We ran HISS on GaKSe$_2$(001) [C2/c] (5.4 Å thin film) and found that its electron affinity is 2.35 eV. When Ga$_6$SbAs$_5$(10$\bar{1}$0) [P31m] (18.2 Å thin film) is calculated with r²SCAN, the electron affinity is 3.91 eV. When an ultrathin sheet of MoSSe [Pmmn] (1-layer slab) is calculated with r2SCAN+D3(BJ), the electron affinity is 4.17 eV. We ran PBEsol+U on the (001) surface of CaMnF6 [Fm-3m] (8.1 Å film) and found that its electron affinity is 5.96 eV. When the (100) surface of KLi2SbSe4 [I-42m] (3.5 Å film) is calculated with HSE06, the electron affinity is 3.50 eV. We ran r2SCAN+rVV10+SOC on AgYSe$_2$(001) [P2$_1$2$_1$2$_1$] (13.6 Å thin film) and found that its electron affinity is 4.48 eV. We ran GGA-PBEsol on TaNa$_2$CsS$_4$(100) [I$\bar{4}$2m] (10.8 Å thin film) and found that its electron affinity is 3.49 eV. When an ultrathin sheet of orthorhombic SiP$_2$ [Pnma] (3L) is calculated with r2SCAN+D3(BJ), the electron affinity is 4.22 eV. We ran SOGGA on ordered Mg$_{0.5}$Cd$_{0.25}$Hg$_{0.25}$Te(11$\bar{2}$0) [P3m1] (4.6 Å thin film) and found that its electron affinity is 3.28 eV. When Ca$_2$NH(11$\bar{2}$0) [R$\bar{3}$m] (14.1 Å thin film) is calculated with HSE06, the electron affinity is 1.32 eV. When the (100) surface of AgCuS [Pnma] (11.9 Å film) is calculated with sX-LDA, the electron affinity is 3.16 eV. When ScSeS(100) [P$\bar{1}$] (11.2 Å thin film) is calculated with HSE06 (remark: doubtful: the k-mesh, or the interpolation on it, may be too coarse), the electron affinity is 3.70 eV. We ran r2SCAN+D3(BJ)+SOC on ReO3-type ZrCaF$_6$(001) (12.8 Å thin film) and found that its electron affinity is 2.57 eV. When a sheet of HfSnSe4 is calculated with HSE06, the electron affinity is 5.99 eV. When SrHOI(11$\bar{2}$0) [P6$_3$mc] (6.3 Å thin film) is calculated with r2SCAN+D4, the electron affinity is 1.57 eV. When ordered InP$_{0.8}$Sb$_{0.2}$(010) [Cm] (4.2 Å thin film) is calculated with GGA-PBEsol, the electron affinity is 3.64 eV.